Computed values

[r2SCAN+rVV10] h-BN-like layered hexagonal GaN (layers held flat), clamped to the wurtzite phase's (0001) plane at +2% biaxial strain: mean Bader charge of Ga = 1.71 e, mean Bader charge of N = -1.71 e